DFT results

Task: estimate the LAK on r²SCAN geometries result for an O atom (bonded to 2 In and 1 Ga; 3.17 Å from the defect) at interstitial H (charge +1; as a hydroxyl; nearest metals Zn at 2.5 Å, In at 2.7 Å, Zn at 2.8 Å, Ga at 3.0 Å and Zn at 3.0 Å) in amorphous In-Ga-Zn oxide (In:Ga:Zn = 1:3:2) (remark: such values missed their lab check; a learned potential made the glass).
Answer: quadrupole coupling C_Q of ¹⁷O 3.86 MHz

Q: What does optB88-vdW//rev-vdW-DF2 give for the elementary step RuF5* → RuF4* + F* on the Ru/Si-terminated (110) surface of RuSi in the CsCl structure type (remark: this method puts whole depositions too far uphill)?
A: The reaction energy (each species adsorbed separately) is -0.79 eV.

Task: estimate the CCSD(T) with measured sublimation enthalpies and rev-vdW-DF2's formation energy of the solid result for the reaction 2 NiCp2(g) + Si3H8(g) → Ni2Si(s) + 2 cyclo[CH(SiH3)CHCHCHCH](g) + 2 CpH(g).
Answer: reaction enthalpy at 298 K -2.46 eV

Q: What does optB88-vdW//rev-vdW-DF2 give for H elimination from cyclo[C(CH3)CH2CH2CH2CH]* to give cyclo[C(CH3)CH2CH2CHCH]* + H* on the Si-terminated (011) face of PtSi (b < a < c) (remark: not checked against measurements)?
A: The reaction energy (each species adsorbed separately) is -0.02 eV.

Task: estimate the r²SCAN+rVV10 result for the etch reaction Rh(s) + 2 Hacac(g) → Rh(acac)2(g) + H2(g) of solid Rh (Fm-3m).
Answer: overall reaction energy per atom removed 1.92 eV

Task: estimate the TASK on r²SCAN geometries result for ZnO:Br (P63mc, [Br] = 2.6×10²¹ cm⁻³, 6.25% of O sites) (periodic dopants in the neutral charge state, lattice vectors of the r2SCAN-relaxed undoped host, spin-orbit effects omitted) (remark: the same calculation in HSE06 missed its lab check).
Answer: theoretical change in the band gap (undoped host with as many electrons in jellium) -0.145 eV, rise of the absorption edge (undoped host with as many electrons in jellium) 1.833 eV, optical effective mass (undoped host with as many electrons in jellium) 0.556 m_e and unscreened plasma energy (undoped host with as many electrons in jellium) 2.56 eV

Task: estimate the RPBE//rev-vdW-DF2 result for Si(CH3)3(N(C(CH3)(NCH(CH3)2))(CH(CH3)2)) adsorbed on Co(0001) (remark: the same calculation in rev-vdW-DF2 missed its lab check).
Answer: adsorption energy (negative if bound) 0.75 eV and formation energy (against CH4(g), NH3(g), SiH4(g) and H2(g)) 10.41 eV

Q: What does optB88-vdW//r²SCAN+rVV10 give for the reaction pyridine → C5H4N* + H* (by C-H scission) on pristine C54-TiSi2(001) (1.57 nm² supercell) (remark: r2SCAN+rVV10 missed its lab check on barriers; other bonds change too; the slab has a lower form)?
A: The activation barrier (from the adsorbed state) is 0.54 eV and the transition-state energy (relative to the separated reactants) is -0.88 eV.

Task: estimate the harmonic transition-state theory on r²SCAN+rVV10//rev-vdW-DF2 result for decomposition of adsorbed CHCHCC to adsorbed C2H2 and adsorbed C2 on the Mo(321) surface (remark: the same calculation in rev-vdW-DF2 missed its lab check on barriers).
Answer: log10 of the forward rate constant in s⁻¹ (200 °C) 5.7, log10 of the forward rate constant in s⁻¹ (300 °C) 6.9, log10 of the forward rate constant in s⁻¹ (400 °C) 7.8 and log10 of the backward rate constant in s⁻¹ (300 °C, per site at unit coverages) -0.1

Q: What does HSE06 ΔSCF on r²SCAN+rVV10 geometries give for an O atom (bonded to C) of intact adsorbed CO2 on bare Si(100) in the p(2×2) buckled-dimer reconstruction (surface concentration Γ = 0.85 nm⁻²) (remark: not checked against measurements; less sure, as electrons probably drifted into a level that the hole pulls down)?
A: The core-level O 1s binding-energy shift (relative to O bonded to C in gaseous CO2) is -5.38 eV.

Task: estimate the ωB97X-D3(BJ) result for gaseous RhH(C2H4)CpI.
Answer: dipole moment 5.56 D

Q: What does rev-vdW-DF2 give for N in place of one Ir atom 0.7 Å below the stepped Ir(211) surface (N relaxes off the site) (remark: metastable, as the impurity lies over 1 eV lower away from the site)?
A: The height of N above the clean surface's top atoms is 0.17 Å, the displacement of N from the lattice site is 2.14 Å, the distance from N to the nearest Ir is 1.85 Å, the Bader charge of N is -0.59 e and the largest displacement of a host atom is 0.13 Å.

Q: What does B2GP-PLYP-D3(BJ)//ωB97X-D3(BJ) give for the gas-phase DEA reaction SbF2 + e⁻ → SbF + F⁻ (remark: not checked against measurements)?
A: The thermochemical threshold energy at 0 K is 1.12 eV.

Q: What does r2SCAN meta-GGA give for interstitial O atom in the vicinity of the a-HfO2/a-SiO2 interface (distance to interface 2 = 0.3 Å, in a-HfO2, CN(O) = 2 at q = +2, CN(Hf) = 1 and CN(Si) = 1 at q = -2, E_F - E_VBM(a-HfO2) = 0, μ referenced to O2 molecules) (remark: one site in one model; probably a metastable form; not checked against measurements)?
A: The formation energy (charge +1) is 0.99 eV and the formation energy (charge 0) is 1.03 eV.

Q: What does a collision-limit estimate on ωB97M(2)//PBE0-D3(BJ) give for the gas-phase reaction CrO2Br2 → CrO2Br + Br (remark: not checked against measurements)?
A: The log10 of an upper bound on the high-pressure rate constant in s⁻¹ (200 °C) is -15.7, the log10 of an upper bound on the high-pressure rate constant in s⁻¹ (300 °C) is -10.0 and the log10 of an upper bound on the high-pressure rate constant in s⁻¹ (400 °C) is -6.0.

Q: What does HSE06 hybrid DFT give for a sulfur substitutional (SGe) in Ge-I (total spin moment of 1 μB in the +1 charge state and 0 μB in the 0 charge state) (remark: it has rearranged away from the named sites; one vibration describes it poorly; such values missed their lab check)?
A: The effective phonon energy (charge +1, along the +1/0 configuration coordinate) is 16 meV, the Huang Rhys factor (charge 0, from the geometry of charge +1) is 9.4 and the effective phonon energy (charge 0, along the +1/0 configuration coordinate) is 15 meV.

Q: What does HSE06 (relaxed in HSE06) give for N on O's site in amorphous Ga-Zn oxide (Ga:Zn = 1:1) (at an O site originally bonded to Ga at 1.84 Å, Ga at 1.89 Å, Zn at 1.91 Å) (remark: a learned potential made the glass; not checked against measurements, and a related check on crystals missed; one site in one model)?
A: The reaction energy of filling the O vacancy (negative if favourable) (from ½N2, charge 0 when empty and -1 when filled, Fermi level at the conduction band minimum) is -0.56 eV and the reaction energy of filling the O vacancy (negative if favourable) (from ½N2, charge +2 when empty and -1 when filled, Fermi level at the conduction band minimum) is -2.04 eV.

Q: What does r2SCAN meta-GGA give for a Ga atom (with a share of the trapped electrons; neighbours O at 1.85, 1.87 and 1.98 Å; nearest metal Ga at 2.60 Å; 1.66 Å from the defect) at an O vacancy (charge 0; the missing O was bonded to 2 Ga and 1 Zn; nearest metals Ga at 1.5 Å, Ga at 1.7 Å, Zn at 2.2 Å, Ga at 3.2 Å and Ga at 3.3 Å) in amorphous Ga-Zn oxide (Ga:Zn = 2:1) (remark: a learned potential made the glass)?
A: The gain of s electrons in the atom's sphere (relative to the same atom without the defect) is 0.08.

Q: What does r²SCAN+rVV10 give for the reaction Ta-O + H2 → Ta-H + H-O of one molecule with one Ta-O bond in Ta2O5 glass (single representative site, originally r(Ta–O) = 2.05 Å, 6 O on the target Ta, 3 Ta on the leaving O, angles to the bond 108°/124°, molecule alongside prior to reaction) (remark: a learned potential made the glass)?
A: The distance from the attacked Ta to the leaving O is 2.06 Å, the distance from the attacked Ta to the molecule's attacking H is 3.39 Å, the distance from the molecule's attacking H to the transferred H is 0.74 Å and the distance from the leaving O to the transferred H is 2.37 Å.

Task: estimate the scalar-relativistic Hartree-Fock result for a free pair of neutral carbon and rhodium atoms (head-on impact, CM-frame energies, lowest electronic state obtained) (remark: not checked against measurements).
Answer: distance of closest approach (at 1 eV) 1.350 Å, distance of closest approach (at 3 eV) 1.277 Å, distance of closest approach (at 10 eV) 1.144 Å, distance of closest approach (at 30 eV) 0.988 Å, distance of closest approach (at 100 eV) 0.796 Å and distance of closest approach (at 300 eV) 0.612 Å

Task: estimate the LAK on r²SCAN geometries result for an O atom (bonded to 3 In and 1 Zn at 1.95 to 2.29 Å) in amorphous phase of In-Ga-Zn-O with 5:1:3 cation stoichiometry (defect-free quenched configuration #4) (remark: such values missed their lab check; a learned potential made the glass).
Answer: quadrupole coupling C_Q of ¹⁷O 1.34 MHz

Q: What does r²SCAN+rVV10 give for a 5-layer stack of BN in Ab Ca Ab Bc Ca stacking (stacking written from the bottom layer up, anion sites capitalized) (remark: not checked against measurements)?
A: The interlayer binding energy (per interface) is 21.53 meV/Å².

Q: What does transition-state theory on rev-vdW-DF2//r²SCAN+rVV10 give for the reaction O-H* + Ru(EtCp)2 → O-Ru(EtCp)* + EtCpH (Ru(EtCp)2 = bis(ethylcyclopentadienyl)ruthenium) at a full inhibitor layer of trimethoxy(propyl)silane (bound by Si(nPr)(OMe)3 + H* → SiC5H13O2* + CH4O; 2.8 per nm²) on amorphous SiO2 with 4.1 OH per nm² (1.45 nm² cell, gas at 10 Pa) (remark: not checked against measurements; from a constrained structure, not a true saddle; one patch of a glass that a learned potential made; the final products' energy is unknown; the slab has a lower form; with estimated vibrations)?
A: The log10 of the net rate per site in s⁻¹, ignoring competing reactions (150 °C) is -80.2, the log10 of the net rate per site in s⁻¹, ignoring competing reactions (250 °C) is -65.5 and the log10 of the net rate per site in s⁻¹, ignoring competing reactions (350 °C) is -55.5.

Q: What does r²SCAN ΔSCF on r²SCAN+rVV10 geometries give for a surface N atom (bonded to H and Si, and to Ti of the adsorbate; accepting an H bond from N, donating an H bond to N; level with the adsorbate-free surface's top heavy atom) beside the adsorbed product of the step N-Ti(NMe2)3* + NH3 → N-Ti(NH2)(NMe2)2* + HNMe2 (earlier: Ti(NMe2)4 binds at N-H and loses NMe2 as HNMe2) on Si3N4(0001) (β phase, NH2: 6.0 nm⁻², NH: 6.0 nm⁻²) (surface concentration Γ = 0.67 nm⁻²) (remark: its lab check passed, but had no case like this; the product may have lower forms)?
A: The core-level N 1s binding energy (from the vacuum level of the adsorbate-free surface, calibrated to one measured line) is 400.45 eV, the core-level N 1s binding-energy shift (relative to the substrate's own line) is 0.03 eV, the initial-state part of the N 1s shift (relative to the substrate's own line) is 0.11 eV and the final-state (screening) part of the N 1s shift (relative to the substrate's own line) is -0.08 eV.

Q: What does r²SCAN-D4//ωB97X-D3(BJ) give for gaseous TiCl(OH)⁻ (doublet, anion of: chloro(hydroxo)titanium)?
A: The electronic energy of the quartet relative to the doublet is 0.04 eV.

Task: estimate the LAK on r²SCAN geometries result for an O atom (bonded to 2 In and 2 Zn; 3.62 Å from the defect) at interstitial H (charge -1; as a hydroxyl; nearest metals Zn at 2.6 Å, In at 2.8 Å, In at 2.8 Å, Zn at 2.9 Å and Zn at 3.1 Å) in amorphous InGaZnO4 of low density (4.75 g/cm³) (remark: such values missed their lab check; a learned potential made the glass; it may ionize in a larger cell; metals trap two of the electrons, and in HSE06 such forms are almost never as stable as charge +1).
Answer: quadrupole coupling C_Q of ¹⁷O 3.30 MHz

Q: What does scalar-relativistic ωB97M-V give for a free pair of neutral molybdenum and bismuth atoms (spin treatment: unrestricted, state: lowest found) (remark: unlike r2SCAN's)?
A: The net number of unpaired spins (0.5 Å apart) is 3 and the net number of unpaired spins (1.5 Å apart) is 1.

Q: What does rev-vdW-DF2 give for CH3CH2CH2C(ads) → CH3CH2CHC(ads) + H(ads) on Al-terminated Al3Ti(110) (remark: this method missed its lab check)?
A: The activation barrier from the adsorbed reactant is 0.58 eV.

Q: What does DD-r²SCAN give for an aluminum vacancy (VAl) in wurtzite AlN (total spin moment of 1 μB in the -2 charge state and 0 μB in the -3 charge state, with a metastable structure in the -2 charge state) (remark: such values missed their lab check)?
A: The vertical emission energy if radiative (electron capture at charge -2) is 2.37 eV, the vertical photoionization energy (electron release from charge -3) is 4.09 eV, the vertical emission energy if radiative (hole capture at charge -3) is 2.56 eV and the vertical photoionization energy (hole release from charge -2) is 4.27 eV.

Q: What does r²SCAN+rVV10 give for a (001)-oriented SrIrO3/P4mm-KNbO3/SrIrO3 heterostructure with SrO-terminated electrodes under short-circuit boundary conditions (17 cation planes thick, ending in NbO2, cubic perovskite SrIrO3 strained to fit the film, abrupt single-domain model, at the interface that the polarization points toward) (remark: not checked against measurements)?
A: The distance from the film's outermost cations to the electrode's first plane is 2.02 Å, the buckling of the electrode's first plane is 0.21 Å, the Bader charge of the nearer half of the electrode is -0.17 e/nm², the mean Bader charge of the film's outermost O is -1.28 e and the greatest height of the film's O beyond its outermost cations is 0.00 Å.

Task: estimate the PBEsol ΔSCF on r²SCAN+rVV10 geometries result for a C atom (bonded to O and S, and to Co of the surface) of intact adsorbed COS on Si-terminated bare CoSi2(111) surface (outermost trilayer Si-Co-Si) (surface concentration Γ = 0.91 nm⁻²) (remark: its lab check passed, but had no case like this; at best metastable, as a reacted form is lower).
Answer: core-level C 1s binding energy (from the Fermi level, calibrated to one measured line) 285.67 eV

Q: What does HSE06 hybrid DFT give for silicon-doped monoclinic Hf0.5Zr0.5O2, S.G. P21/c, 3.12% cation-site doping, 3.12% of O sites vacant and uncompensated (stress-free, Zr16Hf15SiO62 SQS supercell, one configuration) (remark: not checked against measurements)?
A: The shortest edge of the pseudocubic cell is 5.147 Å, the middle edge of the pseudocubic cell is 5.175 Å and the longest edge of the pseudocubic cell is 5.311 Å.